formula	symmetry	case	theory	average lateral strain [%]
CdSnO3	R32	+2.25% uniaxial strain along [1-100]	PBEsol	-0.854
CsLaNb2O7	P4/mmm	+2.25% uniaxial strain along [001]	PBEsol	-0.398
ZrAl	P4/mmm	-0.8% uniaxial strain along [001]	r2SCAN	0.257
In2GaAlN4	P3m1	+2.4% uniaxial strain along [0001]	PBEsol	-0.577